Simulation summary

According to r²SCAN, monoclinic Ba₂Ag₂CuMgF₁₄ [C2/c] has a K/μ of 2.99, a compressional wave velocity of 4.20 km/s, a transverse acoustic velocity of 2.02 km/s, a Debye-averaged speed of sound of 2.27 km/s, a Debye temperature of 284 K and a κ_ph,min of 0.81 W m⁻¹ K⁻¹.